First-principles data

Crystal  Space group  Method  Remark  Result
Nb2WRe5N12  P321  r²SCAN  -  enthalpy of formation -0.41 eV atom⁻¹
TaPdBaKO<sub>6</sub>  Pnnm  r²SCAN+rVV10  -  modulus of rigidity (G) 87 GPa; Young's modulus of elasticity 220 GPa
(0001) Ga<sub>2</sub>In<sub>2</sub>Ti<sub>7</sub>B<sub>8</sub> surface  P-6m2  r²SCAN  -  surface energy per unit area 0.35 J/m2
(110) Sn<sub>2</sub>TiO<sub>4</sub> surface  P4<sub>2</sub>/mbc  r²SCAN+rVV10  -  ionization potential 4.91 eV
chalcopyrite MgSnAs2  I-42d  r²SCAN  -  V/N 27.6 Å³ per atom
double perovskite La<sub>2</sub>LiSbO<sub>6</sub>  -  HSE06  -  calculated smallest direct gap 6.34 eV; crystallographic density D<sub>x</sub> 6.47 g/cm³; formation energy ΔE<sub>cp</sub> relative to the most competing phases -4 meV/atom
V<sub>7</sub>Ni<sub>8</sub>BiSr<sub>2</sub>Ba<sub>2</sub>O<sub>32</sub>  P1  r²SCAN+U  -  maximum magnetic moment on an individual atom 1.69 Bohr magnetons; magnetization 0.00 T; energy of the lowest non-ferromagnetic order relative to the ferromagnetic state -12 meV per magnetic atom
Co<sub>10</sub>Fe<sub>2</sub>NaCs<sub>2</sub>As<sub>36</sub>  P-3  r²SCAN  the magnetic order is undecided  net magnetic moment μ 0.02 Bohr magnetons per atom
orthorhombic ZnGeN2  Pna21  derived from a search for surface states (r²SCAN)  may differ on a face or cut of like energy  fraction of the bulk semilocal band gap retained at the surface 90 %
Ir<sub>15</sub>MnLa<sub>16</sub>O<sub>48</sub>  P-1  r²SCAN  without spin-orbit coupling  calculated VBM–CBM gap 0.08 eV
YLa<sub>7</sub>O<sub>12</sub>  C2/c  HSE06  -  calculated smallest direct gap 4.99 eV; crystallographic density D<sub>x</sub> 5.84 g/cm³; formation energy ΔE<sub>cp</sub> relative to the most competing phases 10 meV/atom
Bi<sub>4</sub>Ni<sub>3</sub>Ca<sub>3</sub>  I-43d  r²SCAN+rVV10  -  net magnetic moment μ 0.00 Bohr magnetons per atom